First-principles data

Compound; Space group; Case; Method; Calculated band gap [eV]; measured
chalcostibite copper antimony disulfide; Pnma, No. 62; (001) in-plane biaxial strain of -2.4%; TASK; 1.45; unstrained CuSbS2 (Pnma): band gap 1.5 eV
Mo4Al; I4/m, No. 87; -; BLYP; 0.00; -